Compound & Symmetry & System & Theory & Electronic density of states near the Fermi level (within about 0.2 eV) [states/eV per atom] \\
\hline
C1 Si3 Sn6 & I$\bar{4}$m2 & 4 GPa & HSE06 & 0.108 \\